DFT results

Calculations on the reaction O-H* + MoO2Br2 → O-MoOBr2(OH)* on β-Si3N4(0001) with 6.0 OH and 6.0 NH per nm² (1.50 nm² cell, gas at 10 Pa) with transition-state theory on HSE06-D3(BJ)//r²SCAN+rVV10 (remark: r2SCAN+rVV10 missed its lab check on sticking probabilities; a lower path may exist; the product can fall back, so it assumes a further step that takes 1 s; the slab has a lower form; with estimated vibrations) yield a log10 of the net turnover frequency in s⁻¹ at 150 °C, neglecting competing reactions of -6.0, a log10 of the net turnover frequency in s⁻¹ at 250 °C, neglecting competing reactions of -6.7, a log10 of the net turnover frequency in s⁻¹ at 350 °C, neglecting competing reactions of -7.8 and a log10 of the net turnover frequency in s⁻¹ at 450 °C, neglecting competing reactions of -8.6.
Calculations on the reaction Ru(tmm)(CO)3 → Ru(tmm)(CO)2* + CO* (Ru(tmm)(CO)3 = tricarbonyl(trimethylenemethane)ruthenium) at a full inhibitor layer of benzotriazole (bound by benzotriazole → C6H4N3* + ½ H2; 4.7 per nm²) on bare Cu(111) (1.48 nm² cell, gas at 10 Pa) with transition-state theory on optB88-vdW//r²SCAN+rVV10 (remark: not checked against measurements; a surface atom is drawn up, over an unknown barrier; from a constrained structure, not a true saddle; the final products' energy is unknown; with estimated vibrations) yield a log10 of the net turnover frequency in s⁻¹ at 150 °C, neglecting competing reactions of -26.9, a log10 of the net turnover frequency in s⁻¹ at 250 °C, neglecting competing reactions of -21.9 and a log10 of the net turnover frequency in s⁻¹ at 350 °C, neglecting competing reactions of -18.5.